Calculated properties

* cobalt-doped HfO₂, antipolar orthorhombic phase (Pbca), 3.12% of cation sites doped, 1.56% of oxygen sites vacant as compensation, fully relaxed Hf₃₁CoO₆₃ supercell, one special quasi-random structure: r2SCAN+rVV10 average Bader charge of Co 1.36 e, average Bader charge of Hf 2.73 e, average Bader charge of O -1.36 e